Calculated properties

At the r²SCAN+rVV10 level, ErSb (100) deposited on TiN (100) shows an ideal work of separation (W_sep) of 1.19 J/m², a shortest distance across the interface of 2.57 Å and a work function of ErSb minus that of TiN of 1.34 eV. At the r²SCAN+rVV10 level, Li (110) deposited on YB6 (110), fit 3 shows an ideal work of separation (W_sep) of 2.56 J/m², a shortest distance across the interface of 2.19 Å and a work function of Li minus that of YB6 of -2.28 eV. At the r²SCAN+rVV10 with HSE06 band edges level, Pmmn Cu3Ge(001) on Fm-3m MgO(100) (remark: this method failed a lab check: a barrier's change between two metals on one substrate) shows a φBn of 3.68 eV and a φBp of 3.01 eV. According to r²SCAN+rVV10, Hf3Ge (100) deposited on AlGa3N4 (010) [wurtzite (11-20)] has a shortest distance across the interface of 2.00 Å and an interface dipole potential of -0.803 eV. At the r²SCAN+rVV10 level, AlInAs2 (100) [zincblende (110)] deposited on cubic GeTe (100), fit 4 shows an ideal work of separation (W_sep) of 0.489 J/m², a shortest distance across the interface of 2.55 Å and an interface dipole potential of 0.343 eV. According to r²SCAN+rVV10 with HSE06 band edges, Fm-3m SrCl2(110) on F-43m GaAs(110) has a valence band offset Ev(SrCl2) − Ev(GaAs) of -3.43 eV and a conduction band offset Ec(SrCl2) − Ec(GaAs) of 1.91 eV. According to r²SCAN+rVV10, Pm-3m YPd3(100) on Pa-3 RuSe2(100) has a shortest distance across the interface of 2.48 Å and an interface dipole potential of -1.01 eV. At the r²SCAN+rVV10 with HSE06 band edges level, the PtSe2/WS2 vdW heterojunction (remark: this method failed a lab check: barrier for holes) shows a valence band offset Ev(WS2) − Ev(PtSe2) of 0.00642 eV.